Simulation summary

| Compound | Symmetry | Case | Method | ΔH_f [eV/atom] |
|---|---|---|---|---|
| Al4Co3Fe | P4/mmm | - | GGA-PBEsol | -0.57 |
| GaIn5P5Sb | Pmm2 | - | r²SCAN | -0.32 |
| AgIMg2O6 | R3 | R3 ordering, 62% unlike pairs | GGA-PBEsol | -1.32 |
| Mo4N4Zr | I4/m | - | r²SCAN | -0.58 |